DFT results

orthorhombic UIBr2 (space group Cmcm) by r2SCAN+rVV10 => electron effective mass 0.52 electron masses
monoclinic Rh3Tb2Si5 (space group C2/c) by DFT-r2SCAN => nearest neighbours (Rh–Si) 2.36 Å, nearest neighbours (Tb–Si) 2.98 Å
Ba4OF6 (space group P63mc) by DFT-r2SCAN => shear modulus 8.6 GPa, Young's modulus 24.4 GPa, Poisson ratio 0.41, density 5.10 g/cm³, hydrostatic bulk modulus 42.3 GPa, universal anisotropy index 2.3
orthorhombic AlAg2Sr2 (space group Fdd2) by DFT-r2SCAN => mean Bader basin volume (Sr) 22.0 Å³, mean Bader basin volume (Ag) 33.1 Å³, mean Bader basin volume (Al) 27.1 Å³
monoclinic NbSeI3 (space group C2/c) by r2SCAN+rVV10 => hole mass (at 16° from a) 1.4 m_e, hole mass (at 16° from the normal to the ab plane) 3.0 m_e, hole mass (along b) 9.2 m_e
KNi4(PO4)3 (space group Pnnm) by r2SCAN+U => electron mass (along c) 9.3 m_e, electron mass (along a) 13 m_e
tetragonal Fe4TaHf3 (space group P4/mmm) by DFT-r2SCAN => formation energy -0.11 eV per atom
hexagonal Ga2SrBaGe2 (space group P63/mmc) by DFT-r2SCAN => permittivity at 633 nm (ε1) 11, permittivity at 633 nm (ε2) 13